| compound | symmetry | case | functional | remark | result |
|---|---|---|---|---|---|
| CaCo₂GeSi | I4mm, #107 | Sn_{Si}, substitution level 1/5 | HSE06 hybrid DFT | doubtful: it includes the strain energy of another functional's geometry | energy of substitution 1.5 eV |
| GaAl7Sb4As4 | Pmm2 | - | DFT (PBEsol) | - | hole conductivity effective mass (directional harmonic mean) 0.165 m0; mixing enthalpy with respect to Pmm2 GaAl₇As₈ and Pmm2 GaAl₇Sb₈ 33.23 meV per atom |
| Ti6CuGa2 | P-62m | - | r2SCAN+SOC | - | average DOS within approximately ±0.4 eV of the Fermi level 1.051 states/eV per atom |
| AuK₅O₂Te | P4/mmm, #123 | - | HSE06 hybrid DFT | - | atomic volume 30 Å3/atom |
| Al2Ge2O7 | P21/c | (010) surface, 4.8 Å film | DFT (PBEsol) | - | γ_surf 0.7 J/m^2 |
| Al₃As₈In₅ | R3m, #160 | Si_{Al} (site 1 of 3), substitution level 1/9 | DFT-LDA | doubtful | total magnetization of the cell 0.250 μB; max. atomic spin moment m_s 0.060 μB |
| Co₅Ta₄ | I4/mmm, #139 | (100) surface, 12.0-Å-thick slab | DFT (PBEsol) | - | γ_surf 3.4 J/m^2 |
| sodium orthothioborate | C2/c, #15 | Fᵢ×, 28-atom simulation cell, with respect to the elemental phases | vdW-DF-cx | doubtful: it includes the strain energy of another functional's geometry | E_f -2.1 eV |
| Mo₂S₃Se₅V₂ | P3m1, #156 | Fe_{V} (next to 6 Se), substitution level 1/6 | r2SCAN+D3(BJ) | doubtful | average DOS within approximately ±0.4 eV of the Fermi level 0.197 states/eV per atom; spin polarization near E_F -32.89 %; total magnetization of the cell 2.991 μB; max. atomic spin moment m_s 1.912 μB |
| Co3Ni3Si4 | Pmm2 | Pd substituting for Ni (next to 2 Co, 3 Ni and 6 Si), 1 in 12 | r2SCAN meta-GGA | - | energy of substitution 0.2 eV |
| Ga₃S₄ | I4₁/amd, #141 | V_{Ga}× (4-fold site), 28-atom supercell, S-rich conditions | SevenNet-0 (machine-learned potential) | - | E_f -2.0 eV |
| CdSb₂Sr₂ | Cmc2₁, #36 | (100) surface, 9.5-Å-thick slab | r2SCAN meta-GGA | - | γ_surf 0.8 J/m^2 |
| ClIZr | C2/m, #12 | - | r2SCAN+D3(BJ) | - | atomic volume 27 Å3/atom |
| AuBa₂P | Fm-3m, #225 | (110) surface, 8.3-Å-thick slab | DFT (PBEsol) | - | IP 3.0 eV |
| ScInSe2 | R3m | Br substituting for Se (site 2 of 2), 1 in 14 | PET-MAD-S 1.6 (machine-learned potential) | - | energy of substitution -0.3 eV |
| InLa₃Sn₃ | C2/m, #12 | (001) surface, 14.7-Å-thick slab | PET-OMat-S (machine-learned potential) | - | γ_surf 0.7 J/m^2 |
| GaNRuSr₂ | P4/mmm, #123 | V_{N}×, 30-atom simulation cell, with respect to the elemental phases | MACE-MPA-0 (machine-learned potential) | - | E_f 2.8 eV |
| CuKSe | P6₃/mmc, #194 | As_{Se}, substitution level 1/8 | AM05 | doubtful: it includes the strain energy of another functional's geometry | energy of substitution 1.3 eV |
| CaInMg | Pnma, #62 | (001) surface, 8.7-Å-thick slab | r2SCAN meta-GGA | - | work function Φ 3.1 eV |
| Pb2SSe | Pmn21 | - | r2SCAN meta-GGA | doubtful | hole conductivity effective mass (directional harmonic mean) 0.155 m0 |
| Ca₃Zn₄ | C2/m, #12 | In_{Zn} (8-fold site), substitution level 1/20 | SG4 | - | average DOS within approximately ±0.4 eV of the Fermi level 0.672 states/eV per atom |
| CaCo4In6 | I-42m | - | r2SCAN meta-GGA | - | theoretical band gap E_g 0.0 eV |
| Ag₂GaSnSr | Imm2, #44 | Ag_{Ga}×, 25-atom simulation cell, with respect to the elemental phases | r2SCAN+SOC | doubtful: it includes the strain energy of another functional's geometry | E_f 0.6 eV |
| ZnTeMoO6 | P21212 | sheet, 2 layers | HSE06+D3 | - | theoretical E_g^dir 4.442 eV |